First-principles data

N on O's site in amorphous In-Zn oxide (In:Zn = 1:1), at an O site originally bonded to Zn at 1.92 Å, Zn at 1.96 Å, Zn at 2.04 Å, In at 2.21 Å / hybrid DFT (HSE06) (remark: a learned potential made the glass; not checked against measurements, and a related check on crystals missed; a single hole may be bound too weakly; one site in one model; includes a lasting rearrangement of the glass) / effective electron correlation energy (U) -0.58 eV
a C dangling bond (backed by three Si) near the interface of SiO2 on the polar faces of 4H-SiC, 1.0 Å into the 4H-SiC from interface 2, the C face, (000-1), of 4H-SiC against SiO2 / TASK (remark: one site in one model; the same calculation in HSE06 failed its lab check) / effective correlation energy U_eff at charge state 0 1.68 eV
O vacancy near the interface of monoclinic-phase ZrO$_{2}$(001) on an amorphous SiO$_{2}$ layer, site in the amorphous SiO$_{2}$ film, 0.6 Å off interface 1, bonds to 1 silicon and 1 zirconium / DFT (r2SCAN) (remark: one site in one model; the same calculation in HSE06 missed its lab check) / effective correlation energy U_eff at charge state +1 -0.53 eV / effective correlation energy U_eff at charge state 0 1.08 eV
N occupying the oxygen site in underdense a-InGaZnO$_{4}$ (ρ = 5.24 g cm⁻³), site: O, original bonds: O–Ga 1.81 Å, O–Ga 1.85 Å, O–Zn 2.01 Å / HSE06 (relaxed in HSE06) (remark: a learned potential made the glass; not checked against measurements, and a related check on crystals missed; one site in one model; may include the glass's own relaxation; includes a lasting rearrangement of the glass) / effective electron correlation energy (U) 0.62 eV
H interstitial near the Si$_{4}$O$_{5}$N$_{2}$–Si(001) interface, 8.2 Å into Si from interface 2, 2 Si bonds at q = +1, 1 Si bonds at q = -1 / TASK (remark: one site in one model; the same calculation in HSE06 missed its lab check) / effective correlation energy U_eff at charge state 0 -0.01 eV
nitrogen substituting for oxygen in amorphous indium gallium zinc oxide (In:Ga:Zn = 1:1:2), site: O, original bonds: O–Zn 1.92 Å, O–Zn 1.95 Å, O–In 2.11 Å / DD-PBE0 (remark: a learned potential made the glass; not checked against measurements, and a related check on crystals missed; a single hole may be bound too weakly; one site in one model; includes a lasting rearrangement of the glass) / effective electron correlation energy (U) -0.53 eV
nitrogen substituting for oxygen in amorphous indium gallium zinc oxide (In:Ga:Zn = 3:1:1), site: O, original bonds: O–Zn 1.91 Å, O–Zn 1.94 Å, O–In 2.10 Å / HISS (remark: a learned potential made the glass; not checked against measurements, and a related check on crystals missed; a single hole may be bound too weakly; one site in one model; may include the glass's own relaxation; includes a lasting rearrangement of the glass) / effective electron correlation energy (U) 1.55 eV
near-interface hydrogen interstitial in SiO$_{2}$/Si(001) model 3, 8.3 Å into Si from interface 1, 2 Si bonds at q = +1, 1 Si bonds at q = -1 / DFT (r2SCAN) (remark: one site in one model; the same calculation in HSE06 missed its lab check) / effective correlation energy U_eff at charge state 0 -0.05 eV